TiGeSe (No. 129) by LDA => theoretical band-gap energy 0.00 eV
MgVO3 (Cmcm), -3% biaxial strain in the (010) plane, other dimensions held by DSH => theoretical band-gap energy 6.96 eV
stannite Cu2ZnSiTe4 (No. 121), +0.8% biaxial strain in the (001) plane by optB88-vdW (remark: doubtful: the gap is so narrow that the bands may be crossed or inverted) => theoretical band-gap energy 0.04 eV; vs experiment: unstrained Cu2ZnSiTe4 (stannite, I-42m): band gap = 1.47 eV (300 K, direct)
Y2O2Te (I4/mmm), -1% biaxial strain in the (110) plane by HSE => theoretical band-gap energy 1.67 eV
Na2HgSnS2Te2 (Fmm2) by HSEsol => theoretical band-gap energy 0.61 eV
Ga2BN3 (No. 44), at 10 GPa by GAM => theoretical band-gap energy 2.98 eV
SrCu4Sn2 (I4/mcm), +2.4% biaxial strain in the (001) plane by HSE12s => theoretical band-gap energy 0.00 eV
In7NSb6 (No. 160) by optB88-vdW => theoretical band-gap energy 0.00 eV
GaAl4P2As3 (R3m), +1.8% shear strain between [11-20] and [0001] by PBEsol+D3 => theoretical band-gap energy 1.12 eV
Cu2HgPbS4 (No. 121) by r²SCAN => theoretical band-gap energy 0.00 eV
PbHg4SSe4 (No. 160) by mBEEF => theoretical band-gap energy 0.00 eV
Au7In2Ga2 (No. 12), at 10 GPa by HSE => theoretical band-gap energy 0.00 eV
ScSiTe3 (No. 162) by rVV10 => theoretical band-gap energy 0.53 eV
Ta3Nb2C5 (Immm) by r²SCAN+SOC => theoretical band-gap energy 0.00 eV
carbon dioxide (No. 136), started as P41212 by HSE06+D3 => theoretical band-gap energy 8.33 eV
LaPdCuCd (No. 160), on the lattice of LaPdCuZn by HSE => theoretical band-gap energy 0.00 eV
In3GaAl2Sb6 (No. 6) by evGW0@r²SCAN => theoretical band-gap energy 0.86 eV
CrAu3 (No. 221) by r²SCAN => theoretical band-gap energy 0.00 eV
In6AlN3As4 (No. 160) by GGA-PBEsol => theoretical band-gap energy 0.00 eV
LaScAl2O6 (No. 44) by rSCAN => theoretical band-gap energy 4.26 eV
dicobalt carbide (No. 60) by HSE => theoretical band-gap energy 0.00 eV
boron monoselenide (No. 166), at 4 GPa by HSE06+D3 => theoretical band-gap energy 2.25 eV
BaYLiTe3 (P21/m) by LDA => theoretical band-gap energy 0.82 eV
Pd3Si (No. 221) by r²SCAN+SOC => theoretical band-gap energy 0.00 eV